{"compound": "BaTi₂As₂O", "space_group": "P4/mmm", "method": "HISS", "average volume per atom [Å3/atom]": 19.7}